First-principles data

## (103)-oriented Ni2TbGe2 surface [I4/mmm, No. 139]
RPBE results
RPBE-calculated carbon adsorption energy ΔE_C*: 2.69 eV
RPBE-calculated oxygen adsorption energy ΔE_O*: -0.80 eV
RPBE adsorption energy difference E_ads(C) − E_ads(O): 3.49 eV

## YPt2Pb [P63/mmc], (10-12) surface
RPBE results
RPBE-calculated carbon adsorption energy ΔE_C*: 3.07 eV
ΔE_CH3* (RPBE): 0.72 eV
ΔE_C* − ΔE_CH3* from RPBE: 2.35 eV

## (0001)-oriented Sn2CuRh3 surface [P-3m1, No. 164]
RPBE results
RPBE-calculated carbon adsorption energy ΔE_C*: 2.36 eV

## (201)-oriented InIr2Th2 surface [P4/mbm, No. 127]
RPBE results
RPBE-calculated carbon adsorption energy ΔE_C*: 2.71 eV

## (0001)-oriented platinum monoboride surface [P-3m1, No. 164]
RPBE results
RPBE-calculated carbon adsorption energy ΔE_C*: 3.54 eV
ΔE_CH3* (RPBE): 0.31 eV
ΔE_C* − ΔE_CH3* from RPBE: 3.23 eV

## (001)-oriented Co2SmGe2 surface [I4/mmm, No. 139]
RPBE results
RPBE-calculated carbon adsorption energy ΔE_C*: 3.12 eV
ΔE_CH3* (RPBE): 0.67 eV
ΔE_C* − ΔE_CH3* from RPBE: 2.46 eV

## (0001)-oriented SnCuNi3Tb surface [R3m, No. 160]
RPBE results
RPBE-calculated carbon adsorption energy ΔE_C*: 1.96 eV
RPBE-calculated oxygen adsorption energy ΔE_O*: -0.45 eV
RPBE adsorption energy difference E_ads(C) − E_ads(O): 2.40 eV

## (100)-oriented FeSi-type GaPd surface
RPBE results
RPBE-calculated carbon adsorption energy ΔE_C*: 4.11 eV
ΔE_CH3* (RPBE): 1.06 eV
ΔE_C* − ΔE_CH3* from RPBE: 3.05 eV